First-principles data

When a surface Hf atom (bonded to 4 O and 2 F, and to P of the adsorbate; 1.0 Å below the adsorbate-free surface's top heavy atom) beside intact adsorbed PH3 on monoclinic HfO2(001) after fluorination, with 7.6 F atoms/nm² in bridge sites (at a coverage of 0.95/nm²) is calculated with r2SCAN on r2SCAN+rVV10 geometries (remark: one of several forms of this termination; the surface is metastable, as it has a lower form), the ground-state Bader charge of Hf is 2.61 e and the atoms-in-molecules (AIM) charge on Hf with the core vacancy present and its charge counted is 2.74 e.